DFT results

LAK on r2SCAN geometries gives a Zn atom (bonded to 5 O at 1.96 to 2.38 Å) in a-InGaZnO$_{4}$ (defect-free, quenched sample 6) (remark: such values missed their lab check; a learned potential made the glass) a quadrupole coupling C_Q of ⁶⁷Zn of -18.9 MHz.
LAK on r2SCAN geometries gives a Zn atom (bonded to 4 O at 1.93 to 2.00 Å) in amorphous multicomponent oxide with In, Ga and Zn cations in a mole ratio of 1:3:6 (defect-free, quenched sample 4) (remark: such values missed their lab check; a learned potential made the glass) a quadrupole coupling C_Q of ⁶⁷Zn of 8.8 MHz.
r²SCAN gives a Zn atom (bonded to 4 O; 2.87 Å from the defect) at an O vacancy (charge +2; the missing O was bonded to 2 In and 1 Zn; nearest metals In at 2.1 Å, Zn at 2.2 Å, In at 2.3 Å, Zn at 2.9 Å and In at 2.9 Å) in amorphous indium zinc oxide with an atomic In:Zn ratio of 1:1 (remark: such values missed their lab check; a learned potential made the glass) a quadrupole coupling C_Q of ⁶⁷Zn of 17.3 MHz and a field-gradient asymmetry η of 0.11.
HSE06 on r2SCAN geometries gives a Zn atom (neighbours O at 1.91, 1.92 and 1.94 Å; nearest metal Zn at 2.99 Å; 2.37 Å from the defect) at an O vacancy (charge +2; the missing O was bonded to 4 Zn; nearest metals Zn at 2.0 Å, Zn at 2.4 Å, Zn at 2.4 Å, Zn at 2.5 Å and Zn at 3.2 Å) in amorphous indium zinc oxide with an atomic In:Zn ratio of 1:5 (remark: such values missed their lab check; a learned potential made the glass; includes a lasting rearrangement of the glass) a quadrupole coupling C_Q of ⁶⁷Zn of 52.5 MHz and a field-gradient asymmetry η of 0.12.